Compound; Case; Functional; Alloy formation energy referenced to the corresponding As₂Se₃ and As₂S₃ sheets [meV atom⁻¹]
As₂Se₂S; ultrathin sheet; PET-OMAD-S+D3(BJ) (machine-learned potential); -1.036